Computed values

crystal; space group; case; measured; theory; result
Li3NbO4; I4/mmm, #139; under biaxial strain of +1.5% in the (110) plane; -; B3PW91; calculated band-gap energy 2.9 eV
CuBrCl; P21/m, #11; -; -; r2SCAN+D3(BJ); calculated band-gap energy 0.3 eV
chalcopyrite ZnSiP2; I-42d; -2% uniaxial strain along [110]; unstrained ZnSiP2 (I-42d): smallest direct gap = 2.96 eV (300 K, electroreflectance); PBEsol; calculated smallest valence-to-conduction band gap at the same k-point 1.188 eV
Y2ScCu3O6; C2/m, #12; -; -; HLE17; calculated band-gap energy 3.2 eV